gas-phase ligand exchange Ru(acac)2(CO)2 + Al(CH3)3 → Ru(acac)(CH3)(CO)2 + Al(acac)(CH3)2, acac: acetylacetonate | ωB97M-V//ωB97X-D3(BJ) (ωB97X-V for some structures) | Eckart tunneling correction factor for the highest transition state at 100 °C 1 | Eckart tunneling correction factor for the highest transition state at 200 °C 1 | Eckart tunneling correction factor for the highest transition state at 300 °C 1 | Eckart tunneling correction factor for the highest transition state at 400 °C 1
Sc- and Mo-codoped o-HfO2 (Pca2₁), Sc at 12.5% and Mo at 6.25% of the cation sublattice, 0 GPa, Hf26Sc4Mo2O64 quasirandom supercell, single configuration | DFT (PBEsol) | ε_r^S (static, mean) 24.3 | static relative permittivity ε_r along the long axis a at constant strain 20.6 | ε_22^S (static) 26.9 | ε_cc(0) at fixed strain, c being the polar axis 25.3
F-terminated wurtzite ZnO(10-10) with 11.9 F/nm², ligand transfer F* + WCl6 → Cl* + WFCl5, which hands Cl to a top Zn atom (originally bonded to 4 F and 1 O), cell area 1.34 nm² | r2SCAN+rVV10 (remark: this method missed its lab check on barriers; the surface is metastable, as it has a lower form) | activation energy E_a, referenced to the adsorbed state 0.56 eV | transition-state energy relative to the separated reactants -0.07 eV | reverse barrier from the adsorbed products 0.97 eV | highest overall barrier between any state and a later state, with the desorption step counted 0.56 eV
the gas-phase dissociation Hnacnac → CH3NC(CH3)CHC(CH3)NH + CH3, parent molecule: N,N'-dimethyl-2,4-pentanediimine (enamine) | CCSD(T)//ωB97X-D3(BJ) (remark: not checked against measurements) | bond dissociation energy (BDE) at 0 K 3.07 eV